First-principles data

Cu6TaTi2 [#191], at a pressure of 1.5 GPa
functional: TM
electronic DOS in a window of about ±0.2 eV centered on the Fermi energy: 0.485 states/eV per atom

O6Sr2TaZr [#225]
functional: DFT-PBEsol
electronic DOS in a window of about ±0.2 eV centered on the Fermi energy: 0.191 states/eV per atom

La2Ni3MnSi4 [P-4m2], on the lattice of La2Ni3MnGe4
functional: AM05
electronic DOS in a window of about ±0.2 eV centered on the Fermi energy: 0.621 states/eV per atom
highest spin moment of any atom: 2.919 μ_B

Ni4InSn2Sb [Pmm2], on the lattice of Au4InSn2Sb
functional: r2SCAN+rVV10
remark: doubtful: a control may not isolate what it is meant to, or may not be quite as described
electronic DOS in a window of about ±0.2 eV centered on the Fermi energy: 0.870 states/eV per atom